DFT results

formula	theory	remark	distance to the closest Ti atom at the energetically most favorable site [Å]	h<sub>ad</sub> at the global-minimum site (zero at the clean surface's outermost atom) [Å]	Hirshfeld spin moment (absolute value) of the adsorbed atom at its global-minimum adsorption site [Bohr magnetons]
individual gold atom adsorbed on the (0001) surface of titanium under an equibiaxial compressive strain of 1.5%	PBEsol	the program warned about an electronic state	2.60	1.90	0.02